BEEF-vdW gives HfSnTe4 (space group C2/m) a formation energy of -0.42 eV atom⁻¹.

DFT (PBEsol) gives ScAgCr2O8 (space group I-4m2) (at 2.5 GPa) a calculated band-gap energy of 0.53 eV.

r2SCAN meta-GGA gives Mg2HgZnS4 (space group R3m) an orientationally averaged effective hole mass (harmonic average) of 0.515 m_0.

HSE06 hybrid DFT gives BaMg2Bi2O8 (space group R-3) a calculated band-gap energy of 2.43 eV.

r2SCAN meta-GGA predicts that Sr2SnO4 (space group P21/m) (at 4 GPa) has a cell volume per atom of 16.6 A^3/atom.

HSE06 hybrid DFT predicts that Mo3TeS8 (space group R-3m) (remark: doubtful: it includes the strain energy of another functional's geometry) has a mixing enthalpy with respect to R-3m TeS2 and R-3m MoS2 of 78.09 meV per atom.

PET-OMAD-S (machine-learned potential) gives BaLaRu2Ge2 (space group P4mm) an elastic stiffness constant C44 of 11.52 GPa, a ν (Hill average) of 0.310, a polycrystalline P-wave velocity of 3.797 km/s, a transverse sound velocity v_t of the polycrystalline aggregate of 1.994 km/s and a Debye temperature Θ_D from the average sound velocity of 233.1 K.

GAM gives NbOsAs (space group F-43m) a bulk modulus K of 182 GPa.

PET-OMAD-S (machine-learned potential) predicts that GeSiC (space group Imm2) (-3% uniaxial strain along [100]) (remark: without LO-TO splitting) has a highest Γ-point phonon frequency of 728 cm⁻¹.

DFT (PBEsol) gives ordered Ba0.25Sr0.75C2 (space group C2) a low-frequency dielectric constant of 9.5.

HSE06 hybrid DFT predicts that Na2AlF5 (space group P4/mmm) has a calculated band-gap energy of 8.10 eV.

optB88-vdW predicts that SrCa2Te3 (space group P-3m1) has a cell volume per atom of 34.0 A^3/atom.